Sc3Ru3SiAs2 [P-62m] | DFT (r2SCAN) | ratio of absorption cross-section to particle volume for a small sphere suspended in water at wavelengths of 400 to 700 nm 11 μm²/μm³ | ratio of absorption cross-section to particle volume for a small sphere suspended in water at wavelengths of 700 to 1350 nm 4.7 μm²/μm³
LaNiAs [P63/mmc] | DFT (r2SCAN) | ratio of absorption cross-section to particle volume for a small sphere suspended in water at wavelengths of 400 to 700 nm 16 μm²/μm³ | ratio of absorption cross-section to particle volume for a small sphere suspended in water at wavelengths of 700 to 1350 nm 5.8 μm²/μm³
SrCaIrSi [R3m] | r²SCAN+rVV10 | ratio of absorption cross-section to particle volume for a small sphere suspended in water at wavelengths of 400 to 700 nm 31 μm²/μm³ | ratio of absorption cross-section to particle volume for a small sphere suspended in water at wavelengths of 700 to 1350 nm 11 μm²/μm³
Sc4IrPd2Zn [R-3m] | DFT (r2SCAN) | ratio of absorption cross-section to particle volume for a small sphere suspended in water at wavelengths of 400 to 700 nm 25 μm²/μm³ | ratio of absorption cross-section to particle volume for a small sphere suspended in water at wavelengths of 700 to 1350 nm 7.6 μm²/μm³